Calculated properties

Compound  Space group  Method  Mean atomic volume [Å^3/atom]
molybdenum vanadium nitride MoVN₂  P6̄m2  SevenNet-l3i5 (machine-learned potential)  9.3
intermetallic W₃Cu  Pm3̄m  LDA  14.3